Within r²SCAN, an O atom (bonded to 2 In and 2 Zn; 3.47 Å from the defect) at an O vacancy (charge 0; the missing O was bonded to 1 Ga and 2 Zn; nearest metals Ga at 1.4 Å, Zn at 1.8 Å, Ga at 2.9 Å, Zn at 3.1 Å and Ga at 3.8 Å) in low-density amorphous InGaZnO4 (5.53 g/cm³) (remark: not checked against measurements; a learned potential made the glass; with the core hole its sign may differ) is found to have an O 1s binding energy shift in the initial-state approximation, relative to the O mean in the pristine film of 0.19 eV and an initial-state O 1s core-level binding energy shift relative to the same atom in the defect-free structure of -0.32 eV.